First-principles data

Compound & Symmetry & System & Functional & Atomic volume [Å3/atom] \\
\hline
Mg3ZrPd4 & P4/mmm & - & DFT (PBEsol) & 16.1 \\
ScSn2 & Cmcm & - & HSE06 hybrid DFT & 23.5 \\
TaPd2Al & P4/mmm & +1% biaxial strain in the (001) plane & DFT (PBEsol) & 15.0 \\
ScInGaAl & Pmmm & - & PET-MAD-S 1.6 (machine-learned potential) & 18.8 \\